Simulation summary

At the HSE level, In substituting for Cd (InCd) (site 2 of 5) in ordered Cd₀.₈₇₅Zn₀.₁₂₅S (space group Amm2, orthorhombic) (substitution level 1/14) shows a theoretical maximum gap around the Fermi energy of 1.918 eV and a theoretical E_LUMO − E_HOMO of 0.000 eV. At the GGA-PBEsol level, V₇Ru₅(010) surface (space group Cmmm, orthorhombic) (12.6 Å thick film) shows a surface energy per unit area of 2.73 J/m². At the HSE level, Co substituting for Al in B20 PtAl (space group P213) (1 in 16) shows a mean density of states in a window of roughly ±0.4 eV centred on E_F of 0.232 states/eV per atom, a spin polarisation near the Fermi level of 11.07 %, a total spin magnetic moment of the cell of 2.391 μ_B and a largest single-site spin moment (m_max) of 2.526 μ_B. According to r²SCAN, Al substituting for Ge (AlGe) (site 2 of 3) in ScGe₂ (scandium digermanide) (space group C2/c, monoclinic) (substitution level 1/32) has a mean density of states in a window of roughly ±0.4 eV centred on E_F of 0.389 states/eV per atom. According to MS-B86bl, Lu substituting for Hf (LuHf) in HfSi₂C₃ (space group Imm2, orthorhombic) (substitution level 1/9) has a total spin magnetic moment of the cell of 1 μ_B and a largest single-site spin moment (m_max) of 0.147 μ_B. According to GGA-PBEsol, Al2AsSb (space group P3m1) has an atomic volume of 25.9 Å³ per atom. According to r²SCAN, TaSi₂C₃ (space group Cmc2₁, orthorhombic) has a mean density of states in a window of roughly ±0.4 eV centred on E_F of 0.236 states/eV per atom. At the rev-vdW-DF2 level, the (010) surface of ZrMnGe (space group Pnma) (7.4 Å film) shows a net magnetization of 0.68 Bohr magnetons per atom. According to r²SCAN, Sc₂ZrCo₃(110) surface (space group P4/mmm, tetragonal) (8.8 Å thick film) has a net magnetization of 0.27 Bohr magnetons per atom. At the PET-OMAD-S (machine-learned potential) level, a neutral H interstitial (Hᵢ) in WMo₂AlN₄ (space group P3m1, trigonal) (32-atom supercell, referenced to the pure elements) shows an E_f of -0.45 eV. At the HSE06+D3 level, NbS3-I (space group P-1) shows an atomic volume of 19.0 Å³ per atom. At the N12 level, Zn₈InGa₃Mg₄ (space group P1̄, triclinic) (remark: doubtful: it includes the strain energy of another functional's geometry) shows an enthalpy of mixing ΔH_mix from the C2/m end members Zn₂GaMg and Zn₂InMg of 5.363 meV per atom.